Computed values

With optB86b-vdW, we obtain for tetragonal BaSrCu2S2F2 (P4mm) a hole eff. mass (directional harmonic avg.) of 0.941 m₀.
With rMS-RPBEl, we obtain for orthorhombic Al3PAs2 (Imm2) a hole eff. mass (directional harmonic avg.) of 0.342 m₀.
Calculations on trigonal MgSnSeO6 (P312) with r2SCAN (remark: doubtful) yield a hole eff. mass (directional harmonic avg.) of 3.919 m₀.
Calculations on cubic Rb3AlH6 (Fm-3m) with WC (remark: doubtful) yield a hole eff. mass (directional harmonic avg.) of 1.723 m₀.
With EV93, we obtain for rhombohedral Y3Sc2Al2N7 (R-3m) a hole eff. mass (directional harmonic avg.) of 0.464 m₀.
With PBEsol, we obtain for tetragonal Li2MgCdAs2 (P-4m2) a hole eff. mass (directional harmonic avg.) of 0.161 m₀, a Voigt–Reuss–Hill shear modulus of 34.61 GPa, a Young's modulus (Voigt–Reuss–Hill average) of 84.58 GPa, an elastic tensor component C11 of 99.47 GPa and an elastic tensor component C12 of 24.24 GPa.
Calculations on cubic ScNbO4 (scandium niobate) (F-43m) with PBEsol (remark: doubtful) yield a hole eff. mass (directional harmonic avg.) of 1.816 m₀.
With LDA, we obtain for orthorhombic HfPb2GeO8 (Imm2) (remark: doubtful: the gap is so narrow that the bands may be inverted) a hole eff. mass (directional harmonic avg.) of 1.614 m₀.